{"compound": "amorphous Ga-Zn oxide (Ga:Zn = 1:2)", "system": "O atom (bonded to 1 Ga and 3 Zn; 2.87 Å from the defect) at interstitial H (charge +1; as a hydroxyl; nearest metals Zn at 2.5 Å, Zn at 2.5 Å, Zn at 2.5 Å, Zn at 2.8 Å and Zn at 2.8 Å)", "method": "DFT (r2SCAN)", "remark": "such values missed their lab check; a learned potential made the glass", "quadrupole coupling C_Q of ¹⁷O [MHz]": 2.48, "field-gradient asymmetry η": 0.79}